{"formula": "OH-terminated amorphous HfO2 (6.7 OH nm⁻²)", "case": "methoxo(methyl)bis(methylcyclopentadienyl)hafnium adsorbed on a full inhibitor layer of trimethoxy(propyl)silane (bound by Si(nPr)(OMe)3 + H* → SiC5H13O2* + CH4O; 2.5 per nm²), 1.19 nm² cell", "xc": "transition-state theory on r2SCAN+rVV10", "remark": "not checked against measurements; one patch of a glass that a learned potential made; with estimated vibrations", "Arrhenius E_des for intact molecular desorption at 250 °C [eV]": 0.72, "log10 of the prefactor of molecular desorption in s⁻¹ at 250 °C": 18.8, "log10 of the rate coefficient for molecular desorption in s⁻¹ at 150 °C": 10.2, "log10 of the rate coefficient for molecular desorption in s⁻¹ at 250 °C": 11.8, "log10 of the rate coefficient for molecular desorption in s⁻¹ at 350 °C": 12.9}
{"formula": "hydroxylated anatase TiO2(001) (4.7 terminal OH nm⁻²)", "case": "reaction O-H* + SiCl4 → O-SiCl3* + HCl (first ligand exchange), 1.28 nm² cell", "xc": "HSE06-D3(BJ)//r2SCAN+rVV10", "remark": "not checked against measurements; a more strongly bound state lies off this path", "pre-reaction adsorption energy, negative when bound [eV]": -0.65}
{"formula": "otherwise H-saturated Si(110) surface", "case": "band of the Ge-Si stretch of SiH bonded to two Cl and Ge (mixed with the skeletal bend at SiH bonded to two Cl and Ge; one mode per cell) at the reacting site after the step SiH2Cl2(g) → SiHCl2* + H* (at two bonded surface atoms (bare Ge and bare Ge)), 1.3 nm² cell", "xc": "r2SCAN+rVV10", "remark": "not checked against measurements; this method's intensities are noisy on Si and Ge, and weak ones by twofold or more; the product may have lower forms", "infrared intensity per cell for polarization perpendicular to the surface [km/mol]": 0.0}
{"formula": "low-density non-crystalline InGaZnO4 (mass density 5.53 g/cm³)", "case": "O atom (bonded to 1 Ga and 3 Zn; 3.34 Å from the defect) at an O vacancy holding one H (charge -1; as H on metal; the missing O was bonded to 3 In and 1 Ga; nearest metals Zn at 1.4 Å, In at 1.8 Å, In at 2.3 Å, Ga at 3.0 Å and Ga at 3.5 Å)", "xc": "HSE06 on r2SCAN geometries", "remark": "such values missed their lab check; a learned potential made the glass; metals trap two of the electrons, and in HSE06 such forms are almost never as stable as charge +1; includes a lasting rearrangement of the glass", "¹⁷O quadrupolar coupling constant C_Q [MHz]": 2.94}
{"formula": "polar orthorhombic (Pca21) Hf0.5Zr0.5O2 with Gd on 12.5% of the cation sites and Nb on 12.5% of the cation sites", "case": "stress-free, one quasi-random Hf12Zr12Gd4Nb4O64 cell, single domain, axis 1 the long one and 3 along the polarization as counted from fluorite", "xc": "HSE06", "remark": "not checked against measurements", "effective piezoelectric coefficient d33,f of a clamped film along c [pm/V]": -7.12}
{"formula": "POCl3 adsorbed on α-cristobalite SiO2(101) with 4.9 single silanols per nm²", "case": "coverage 0.61 per nm², intact", "xc": "rev-vdW-DF2//r2SCAN+rVV10", "remark": "the same calculation in r2SCAN+rVV10 missed its lab check", "adsorption energy (negative if bound) [eV]": -0.57}
{"formula": "a regular Al-O bond near the interface of amorphous Al2O3 on amorphous InGaZnO4", "case": "0.3 Å into the amorphous InGaZnO4 from interface 1, total charge 0, reaction: among the atoms of Al-O + H2, a step that breaks In-O, Zn-O, Zn-O and H-H and forms Zn-O, Zn-H, Zn-O and O-H", "xc": "RPBE", "remark": "one path at one site in one model; a more direct path may be much lower; not checked against measurements", "forward activation energy [eV]": 1.67, "reverse energy barrier [eV]": 0.85}
{"formula": "cyclic CH2CH2CH2CH2CH adsorbed on the Mo(111) surface", "xc": "optB88-vdW//rev-vdW-DF2", "remark": "the same calculation in rev-vdW-DF2 missed its lab check", "energy of formation from CH4(g) and H2(g) [eV]": 3.15}